First-principles data

A neutral bromine vacancy (site 3 of 4) in orthorhombic TcBr₃ (Pmmn, orthorhombic) (periodic cell with 32 atoms) was studied in HSE06 hybrid DFT (remark: doubtful: the run may have ended in a false, metastable or unconverged electronic or spin state), where its near-Fermi-level density of states (DOS, window half-width ≈ 0.4 eV) equals 0.545 states/eV per atom.
monoclinic Nb₄Te₃SeS₄ (Pm, monoclinic) was studied in PET-MAD-S 1.6 (machine-learned potential) (remark: doubtful: it includes the strain energy of another functional's geometry), where its heat of formation equals -0.91 eV atom⁻¹.
Within rev-vdW-DF2+SOC, a niobium-for-silicon substitution in Zn₂SiO₄-V (Imma, orthorhombic) (on 1 of 4 sublattice sites) (remark: doubtful: the moment doesn't fit the electron count, so bands are partly filled on this k-mesh) is found to have a net spin magnetisation per cell of 0.777 Bohr magnetons, a largest single-site spin moment (m_max) of 0.526 Bohr magnetons and a maximum absolute local orbital moment of 0.046 Bohr magnetons.
Within HSEsol, a tetragonal AmOCl(1 0 0) slab (P4/nmm, tetragonal) (9.9-Å-thick slab) is found to have a net spin moment of 2.00 μB/atom.
Within HSE06 hybrid DFT, the (001) surface of YCo2In (Pmma) (14.1 Å film) (remark: doubtful: it includes the strain energy of another functional's geometry) is found to have a surface formation energy of 0.97 J/m².
Within r2SCAN meta-GGA, HfZr2N3 (P-6m2) is found to have a lattice parameter along the a axis of 3.171 Å and a lattice parameter c of 16.41 Å.
P substituting for S (site 2 of 3) in Zr2TiS6 (P-3m1) (1 in 24) was studied in DFT-LDA (remark: doubtful), where its net spin magnetisation per cell equals 0.000 Bohr magnetons and its largest single-site spin moment (m_max) equals 0.000 Bohr magnetons.
Within HISS, a trigonal Ni₂Co₃Ir(112̄0) slab (P3m1, trigonal) (5.1-Å-thick slab) (remark: doubtful: the run may have ended in a false, metastable or unconverged electronic or spin state) is found to have a net spin moment of 1.49 μB/atom.
Within N12, Pt2In3Ga (Pn-3m) (remark: doubtful) is found to have a near-Fermi-level density of states (DOS, window half-width ≈ 0.4 eV) of 0.360 states/eV per atom.
A neutral tellurium vacancy (site 1 of 2) in monoclinic Sc₆Ge₂PTe₃ (C2/m, monoclinic) (periodic cell with 36 atoms) was studied in HSE06 hybrid DFT, where its near-Fermi-level density of states (DOS, window half-width ≈ 0.4 eV) equals 0.271 states/eV per atom.
Within r2SCAN meta-GGA, a neutral H interstitial in CaB2SnO6 (R-3) (40-atom cell, from the pure elements) is found to have a defect formation energy of 2.15 eV.
a cubic MoNb(1 1 0) slab (Pm3̄m, cubic) (11.3-Å-thick slab) was studied in DFT (PBEsol), where its WF equals 4.54 eV.